We ran vdW-DF3-opt2 on C₄H₄I₂ZnN₂ (space group Imma) and found that its calculated min. direct gap is 1.606 eV.
We ran DFT-PBEsol on HfZrTi₂As₂ (space group I4mm) and found that its electronic DOS in a window of about ±0.4 eV centered on the Fermi energy is 0.581 states/eV per atom.
When CHI₃ (space group P6₃) (8 GPa) is calculated with TASK, the calculated energy band gap is 1.9 eV.
We ran rev-vdW-DF2 on CuSiO₃ (copper(II) metasilicate) (space group Pmma) (-2.4% isotropic strain within the (001) plane) (remark: not the ground state; doubtful: the gap is so narrow that the bands may be inverted) and found that its directionally averaged hole effective mass (harmonic mean) is 2.193 m_e.